First-principles data

amorphous indium-gallium oxide (1:1 In:Ga), In atom (bonded to 5 O; to 6 O without the defect; 1.93 Å from the defect) at an O vacancy with one H 2.6 Å away (charge -1; as H on metal; the missing O was bonded to 2 In and 1 Ga; the metals nearest to the vacant site are Ga at 1.6 Å, In at 1.9 Å, In at 2.0 Å, Ga at 3.6 Å and In at 3.7 Å) by r2SCAN (remark: such values missed their lab check, which had only other elements; a learned potential made the glass; metals trap two of the electrons, and in HSE06 such forms are almost never as stable as charge +1) => nuclear quadrupole interaction constant C_Q(¹¹⁵In) -106 MHz, η_Q 0.49
a-InGaZnO (In:Ga:Zn = 1:4:1), In atom (bonded to 6 O; 3.63 Å from the defect) at an O vacancy (charge 0; the missing O was bonded to 3 In and 1 Ga; nearest metals Ga at 1.6 Å, In at 1.8 Å, In at 2.6 Å, In at 2.7 Å and Ga at 3.2 Å) by HSE06 on r2SCAN geometries (remark: such values missed their lab check, which had only other elements; a learned potential made the glass) => nuclear quadrupole interaction constant C_Q(¹¹⁵In) -192 MHz
amorphous In-Ga-Zn oxide (In:Ga:Zn = 4:1:1), In atom (bonded to 6 O at 2.11 to 2.29 Å), defect-free, quenched sample 6 by HSE06 on r2SCAN geometries (remark: such values missed their lab check, which had only other elements; a learned potential made the glass) => nuclear quadrupole interaction constant C_Q(¹¹⁵In) 117 MHz
melt-quenched amorphous InGaZnO4 (quench rate 270 K/ps), In atom (bonded to 5 O; to 6 O without the defect; 2.54 Å from the defect) at an O vacancy with one H 4.0 Å away (charge -1; as H on metal; the missing O was bonded to 2 In and 1 Ga; the metals nearest to the vacant site are Zn at 1.7 Å, In at 2.0 Å, In at 2.5 Å, Zn at 3.0 Å and Ga at 3.5 Å) by r2SCAN (remark: such values missed their lab check, which had only other elements; a learned potential made the glass; it may ionize in a larger cell; metals trap two of the electrons, and in HSE06 such forms are almost never as stable as charge +1) => nuclear quadrupole interaction constant C_Q(¹¹⁵In) 208 MHz, η_Q 0.02